Computed values

Q: What does HSE06 give for PdNiCuIn (P-1)?
A: The theoretical band gap is 0.00 eV.

Q: What does BEEF-vdW give for Cd7Sn3 (C2/m)?
A: The theoretical band gap is 0.00 eV.

Q: What does QSGW give for CsBr (P63/mmc) (started as P63/mmc)?
A: The theoretical band gap is 7.29 eV.
As measured, CsBr (Pm-3m) has a band gap of 7.3 eV.

Task: estimate the r2SCAN result for Ir1 Pt2 Si3 (P4/mmm).
Answer: theoretical band gap 0.00 eV

Task: estimate the HSE06 result for B6P2AsSb3 (P3m1) (-2.4% biaxial strain in the (10-10) plane).
Answer: theoretical band gap 0.26 eV

Task: estimate the HSEsol result for Au2 Ca1 Mg1 Si1 (I4̄m2) (constrained to the CaMgAu₂Al lattice).
Answer: theoretical band gap 0.00 eV

Q: What does RS-DDH give for Ag1 Au3 Li4 Se4 (C2/m) (constrained to the Li₄AgAu₃S₄ lattice)?
A: The theoretical band gap is 1.88 eV.

Q: What does HSE06 give for Mg3ZnO4 (C2/m)?
A: The theoretical band gap is 5.13 eV.